Simulation summary

compound	case	method	remark	quadrupole coupling C_Q of ¹⁷O [MHz]
non-crystalline In-Zn oxide of metal composition In:Zn = 1:5	O atom (bonded to 5 Zn; to 4 Zn without the defect; 3.32 Å from the defect) at interstitial H (charge -1; as H on metal; nearest metals Zn at 1.6 Å, Zn at 1.8 Å, Zn at 2.2 Å, Zn at 3.3 Å and Zn at 3.3 Å)	LAK on r²SCAN geometries	such values missed their lab check; a learned potential made the glass; usually not the lowest form at this charge; includes a lasting rearrangement of the glass	2.66